Computed values

Crystal & Symmetry & System & Method & Result \\
\hline
GdPt2Ge2 & P4/nmm & - & r²SCAN & cell volume per atom 18.6 A^3/atom \\
Ga$_{4}$Zn$_{3}$PtBa$_{2}$ & P$\bar{4}$m2, #115 & substitutional aluminum on the platinum site, substituted fraction x = 1/4 & r²SCAN & DOS near E$_{F}$ (about ±0.4 eV) 0.440 states/eV per atom \\